{"compound": "Na2TlW2Mo2O12", "space_group": "P42/nnm", "system": "substrate: Si(001)", "method": "DFT (r2SCAN)", "misfit strain for the best simple lattice match to Si(001) [%]": 0.8, "lattice mismatch strain on Si(001) (best symmetry-preserving match) [%]": 0.8, "misfit strain for the best simple symmetry-preserving match to Si(001) [%]": 0.8, "MCIA on the silicon (001) substrate for mismatch up to 2% [Å²]": 59}
{"compound": "Sc3TiN3", "space_group": "Cm", "method": "DFT (PBEsol)", "density [g cm⁻³]": 4.33, "decomposition energy ΔE_d (compound minus competing phases) [meV/atom]": 41, "D(E_F) [per eV per atom]": 0.41}
{"compound": "bismuth tellurochloride (BiTeCl)", "space_group": "P63mc", "method": "r2SCAN+rVV10", "density [g cm⁻³]": 6.23, "decomposition energy ΔE_d (compound minus competing phases) [meV/atom]": -27, "E_coh per atom [eV per atom]": 2.84}
{"compound": "Sr2CaSnSe2S2", "space_group": "Cm", "method": "r2SCAN+rVV10", "cell volume per atom [A^3/atom]": 27.2}
{"compound": "cubic titanium pyrophosphate", "space_group": "Pa-3", "method": "Meep, on r2SCAN with the gap of HSE06", "extinction ratio of the wire-grid polarizer at 193 nm [dB]": 6.5, "wire grid polariser transmission at 193 nm [%]": 41}
{"compound": "W4B4Se11S", "space_group": "P-3m1", "method": "r2SCAN+rVV10", "net spin moment [μ_B/atom]": 0.00}
{"compound": "Tm3O4F", "space_group": "C2/m", "method": "r2SCAN, harmonic", "r2SCAN-calculated lowest optical vibrational frequency at Γ (minus sign for imaginary modes) [cm⁻¹]": 46, "highest optical phonon frequency at the Gamma point calculated with r2SCAN without LO/TO splitting [cm⁻¹]": 646, "minimum r2SCAN phonon frequency at cell-doubling zone-boundary points (negative if imaginary) [cm⁻¹]": -16, "r2SCAN most negative phonon frequency (0 if no imaginary modes) [cm⁻¹]": -16, "maximum phonon wavenumber at the r2SCAN level [cm⁻¹]": 648}
{"compound": "Ni5O6", "space_group": "C2/m", "method": "r2SCAN+U", "density [g cm⁻³]": 6.10, "decomposition energy ΔE_d (compound minus competing phases) [meV/atom]": 67, "D(E_F) [per eV per atom]": 0.07}
{"compound": "HfTaP2", "space_group": "P63/mmc", "method": "DFT (r2SCAN)", "density [g cm⁻³]": 10.38, "decomposition energy ΔE_d (compound minus competing phases) [meV/atom]": 319, "E_coh per atom [eV per atom]": 6.19, "D(E_F) [per eV per atom]": 0.53}
{"compound": "Ca2CuWO6", "space_group": "P-1", "system": "temperature: 300", "method": "Boltzmann equation in r2SCAN+U", "remark": "without scattering by spins", "κ_l,avg at T = 300 K from r²SCAN+U [W m-1 K-1]": 3.45, "lattice thermal conductivity along the least conductive direction at 300 K (BTE, r2SCAN+U) [W m-1 K-1]": 2.38, "κ_L,max/κ_L,min at 300 K from the r²SCAN+U phonon BTE": 1.71}
{"compound": "K7GeO4(PO4)", "space_group": "P21", "system": "compare: mixture", "method": "LDA against the same mixture relaxed again", "formation energy with respect to competing phases (LDA) [meV/atom]": 25}
{"compound": "Li2CaSi4S4", "space_group": "P-3m1", "system": "(0001) face", "method": "DFT (r2SCAN)", "ionization potential [eV]": 3.63}